Calculated properties

* reaction W((CH3)3CN)2(N(CH3)2)2(g) + 4 N2H4(g) → W(s) + 12 HCN(g) + 17 H2(g): ωB97M-V with measured sublimation enthalpies (remark: this method missed its lab check) ΔH_298K for the reaction 15.55 eV
* reaction Pt(acac)2(g) + 3/4 CH3CH(CH3)OH(g) → Pt(s) + 7/4 Hacac(g) + 3/4 CH3C(CH3)O(g) + 3/8 C2H4(g) + 1/2 CO(g), Hacac: acetylacetone (enol), acac: acetylacetonate: CCSD(T) with measured sublimation enthalpies ΔH_298K for the reaction -0.62 eV